PBE+D3(BJ) run on BiNbP2I2 (space group P2/m), cell parameters taken from InNbP2I2 finished: calculated energy gap = 0.00 eV
GFN1-xTB (tight binding) run on ordered Zr0.25Ti0.75N (space group Cmmm), uniaxially strained by +3% along [100] finished: total energy per atom referenced to zero strain = 7.099 meV per atom, tension-positive uniaxial stress = 7.707 GPa
PBE run on PtIrGeSi (space group Pmn21) finished: average volume per atom = 15.6 A^3/atom
r2SCAN run on MoCoGe (space group P-62m) finished: electronic density of states near the Fermi level (within about 0.2 eV) = 0.550 states/eV per atom, spin polarization P close to the Fermi level = -25.60 %, maximum local spin moment = 1.192 Bohr magnetons